First-principles data

Pd₃Ta₂Se₈ [Pbam] was studied in DFT-r2SCAN, where its compression modulus equals 25 GPa.